Simulation summary

- TiSi2 (space group Cmcm), Pt impurity, element-rich limits at μ_i = μ_i(pure element) or where a vacancy formation energy reaches zero, other compounds neglected: optB86b-vdW on r2SCAN geometries (remark: the same calculation in r2SCAN missed its lab check) equilibrium activation energy of diffusion by Ti vacancies, from its most stable site (Ti-rich) 10.66 eV, equilibrium activation energy of diffusion by Si vacancies, from its most stable site (Ti-rich) 1.44 eV, equilibrium activation energy of diffusion by Ti vacancies, from its most stable site (Si-rich) 6.42 eV, equilibrium activation energy of diffusion by Si vacancies, from its most stable site (Si-rich) 2.29 eV